First-principles data

- CsCuF3 (I4/mcm): r2SCAN+U hull distance 4 meV/atom, D_calc 5.19 g/cc